Calculated properties

Zn$_8$Se$_7$Te (space group R3m, no. 160), +0.75% uniaxial strain along [0001]
functional: Stillinger-Weber (force field)
strain energy per atom: 0.336 meV/atom
uniaxial stress (tension positive): 0.613 GPa

Mo$_3$WSSe$_7$, 2D form, +1% biaxial strain in its plane
functional: r2SCAN
strain energy per atom: 2.668 meV/atom
average in-plane stress (tensile positive): 1.450 N/m

Rb$_3$Ge$_3$Br$_2$ClI$_6$ (space group Cm, no. 8), -0.75% biaxial strain in the (001) plane
functional: MACE-MPA-0+D3(BJ) (machine-learned potential)
strain energy per atom: 0.316 meV/atom
mean in-plane stress (negative in compression): -0.175 GPa

cubic CaF$_2$, -1% biaxial strain in the (001) plane
functional: PET-MAD-S 1.6+D3(BJ) (machine-learned potential)
strain energy per atom: 1.453 meV/atom
mean in-plane stress (negative in compression): -1.775 GPa